Computed values

YZr5Zn6 (001) surface (space group No. 71), 7.1 Å slab; r2SCAN; surface energy: 1.80 J/m²
CdAlSbS (11-20) surface (space group No. 160), 6.4 Å slab; PBEsol; surface energy: 0.49 J/m²
RuCoNi (100) surface (space group No. 107), 10.2 Å slab; r2SCAN+rVV10 (remark: doubtful: it includes the strain energy of another functional's geometry); surface energy: 2.77 J/m²
Ag2AlBO4 (space group I-4), (100) surface, 12.0 Å film; MACE-MPA-0 (machine-learned potential); surface energy: 1.06 J/m²